Calculated properties

Ia-3 In2O3 with 4.8×10²⁰ Nb atoms/cm³ occupying 1.56% of the In positions, periodic array of neutral dopants, site beside 6 O, at the undoped r2SCAN lattice, site symmetry 2 by r²SCAN (remark: not checked against measurements) => average first-shell distance around niobium 2.022 Å, distance from Nb to its closest neighboring atom 1.945 Å, d_max(Nb–NN) 2.161 Å, off-site displacement of the niobium atom 0.04 Å, avg. NN bond length of the replaced host atom (undoped) 2.189 Å, average linear lattice expansion if the cell were free to relax 0.120 %